Computed values

## L12 lanthanum tristannide [#221]
phonons alone in r²SCAN, at 300 K results
r2SCAN electron mean free path at 300 K: 4.0 nm

## IrReHf2 [#123]
r2SCAN results
magnetic moment: 0.00 μ_B/atom